Simulation summary

At the r2SCAN + T-matrix and Boltzmann transport level, bromine at a substitutional site in germanium (charge state +1, free-carrier scattering neglected, defect concentration 1 × 10²⁰ cm⁻³) (remark: this method missed its lab check on dopants that give free carriers; rough, as its electronic state depends on the k-points; rough, as an atom is too loosely held to be harmonic) shows an average defect scattering rate of 0.5 THz phonons from mass contrast alone of 0.00011 ns⁻¹, an average defect scattering rate of 1 THz phonons from mass contrast alone of 0.0020 ns⁻¹, an average defect scattering rate of 1.5 THz phonons from mass contrast alone of 0.015 ns⁻¹, an average defect scattering rate of 2 THz phonons from mass contrast alone of 0.13 ns⁻¹, an average defect scattering rate of 3 THz phonons from mass contrast alone of 0.32 ns⁻¹ and an average defect scattering rate of 4 THz phonons from mass contrast alone of 0.13 ns⁻¹. At the PBE0-D3(BJ) level, the gas-phase reaction CoCp(CO)(SMe2) → CoCp(CO) + Me2S (remark: a ground state's spin is unsure) shows a Co-L bond length in the reactant (L = leaving ligand, bound through S) of 2.140 angstrom, a total Mayer-Wiberg bond order to the leaving ligand of 0.52, a k_rel (relaxed force constant) of the bond undergoing dissociation of 166 N/m, a total Bader charge of the departing ligand in the reactant complex of 0.12 e and an electronic bond dissociation energy without fragment relaxation of 97 kJ/mol. At the HSE06 on r2SCAN geometries level, a Zn atom (bonded to 4 O; 2.62 Å from the defect) at an O vacancy (charge 0; the missing O was bonded to 2 Ga and 1 Zn; nearest metals Ga at 2.1 Å, Ga at 2.4 Å, Zn at 2.6 Å, In at 3.6 Å and In at 3.6 Å) in underdense amorphous InGaZnO4 of density 4.75 g/cm³ (remark: such values missed their lab check; a learned potential made the glass) shows a ⁶⁷Zn quadrupole coupling constant (C_Q) of 36.5 MHz. According to LAK + Landauer transport, Al-site Ti in the Σ5 (310)/[001] symmetric tilt GB of NiAl with the CsCl structure (solute coverage 3.86 atoms/nm²) (remark: the same calculation in r2SCAN missed its lab check on pure metals' clean boundaries; the solute changed the boundary's structure; may not be converged) has a ΔRA relative to the clean boundary of 0.336 fΩ m², a specific resistance (resistance × area) of 0.931 fΩ m², an average electron reflection coefficient of 48.2 % and an area-normalized Landauer conductance of 0.5174 ×10¹⁵ S/m².